Simulation summary

crystal, symmetry, system, theory, remark, result
Ru(chd)(CO)3 adsorbed on Ru(0001) precovered with 10.1 H per nm², -, "1.59 nm² cell, chd: 1,3-cyclohexadiene", rev-vdW-DF2, this method missed its lab check on clean surfaces; the search may have missed a lower arrangement of the layer, ΔE_ads (negative for stable adsorption) -3.13 eV; shift in adsorption energy vs. the clean surface (positive if weaker) 0.61 eV
the reaction SiCl3F* → SiCl3* + F* on Si-terminated Mo5Si3(110), -, -, harmonic transition-state theory on optB88-vdW//rev-vdW-DF2, the same calculation in rev-vdW-DF2 missed its lab check on barriers, log10 of the rate constant of the forward reaction in s⁻¹ at 200 °C 2.9; log10 of the rate constant of the forward reaction in s⁻¹ at 300 °C 4.5; log10 of the rate constant of the forward reaction in s⁻¹ at 400 °C 5.6; log10 of the reverse reaction rate per site in s⁻¹ at unit coverages and 300 °C -0.5; base-10 logarithm of the reactive sticking coefficient at 300 °C -7.7
gas-phase dissociative electron attachment e⁻ + CoMe(CO) → Co(CO) + CH3⁻, -, -, ωB97M-V//ωB97X-D3(BJ), not checked against measurements; spin-contaminated, reaction threshold energy from thermochemistry at 0 K 2.75 eV
amorphous indium-zinc oxide (1:2 In:Zn), -, "In atom (neighbours O at 2.05, 2.12, 2.14, 2.27 and 2.49 Å; nearest metal In at 3.16 Å; 4.11 Å from the defect) at interstitial H (charge 0; as H on metal; nearest metals Zn at 1.7 Å, Zn at 1.8 Å, In at 2.3 Å, In at 2.7 Å and Zn at 3.5 Å)", LAK on r²SCAN geometries, a learned potential made the glass; this form is never the stable one in HSE06, s-orbital spin population in the atom's PAW sphere 0.001 electrons; spin-up minus spin-down p occupancy of the atom's PAW sphere 0.002 electrons; spin-up minus spin-down d occupation in the atom's PAW sphere 0.001 electrons
electron-impact ion-pair formation from gas-phase SiFCl₃ giving SiFCl₂⁺ and Cl⁻, -, -, CCSD(T)//ωB97X-D3(BJ), not checked against measurements, reaction threshold energy from thermochemistry at 0 K 9.42 eV
gaseous C6H5I, -, name: iodobenzene, ωB97M-V without VV10//ωB97X-D3(BJ), not checked against measurements, mean static electronic polarisability 15.6 Å3
gas-phase dissociative electron attachment e⁻ + TeHEt → TeH + C2H5⁻, -, -, PBE0-D3(BJ)//ωB97X-D3(BJ), not checked against measurements, reaction threshold energy from thermochemistry at 0 K 2.49 eV
La-doped wurtzite Al₀.₇₅Sc₀.₂₅N with La on 16.7% of cation sites, -, "(0001) film at -1% biaxial strain, one quasi-random Al28Sc12La8N48 cell", r²SCAN+rVV10, -, effective coordination number (ECN) of Al 3.9; mean bond length of aluminum atoms 1.916 angstrom; effective coordination number (ECN) of La 4.0; mean bond length of lanthanum atoms 2.337 angstrom; effective coordination number (ECN) of Sc 4.0; mean bond length of scandium atoms 2.100 angstrom
electron-impact ion-pair formation from gas-phase NiOI giving NiO⁺ and I⁻, -, -, PBE0-D3(BJ)//ωB97X-D3(BJ), not checked against measurements, reaction threshold energy from thermochemistry at 0 K 8.60 eV
In5/Mo(110), -, unreacted with the surface, r²SCAN+rVV10, "this method missed its lab check; a larger cell may hold a lower, longer shape", energy of the heaped or upright form less the flat-lying form 0.96 eV
the reaction CH4* → CH3* + H* on Rh(111) precovered with 7.9 CH3 per nm², -, 1.01 nm² cell, rev-vdW-DF2, "not checked against measurements; the layer rearranges into a higher form than its reference, and a lower one may exist; the search may have missed a lower arrangement of the layer", "surface reaction energy ΔE, each adsorbate in its own cell 1.24 eV"
LaMgAg, P6̄2m, r2SCAN structure, r²SCAN + SOC + Boltzmann transport with a constant mean free path, the same calculation in r2SCAN missed its lab check, "ordinary R_H at 295 K (H ∥ a, low-field limit, negative if electron-like) 0.190 ×10⁻¹⁰ m³/C; ordinary Hall coefficient R_0 in the low-field limit (T = 295 K, H ∥ c, negative for electrons) 5.42 ×10⁻¹⁰ m³/C; direction-averaged ordinary low-field Hall coefficient R_H at 295 K (negative for electrons) 1.93 ×10⁻¹⁰ m³/C"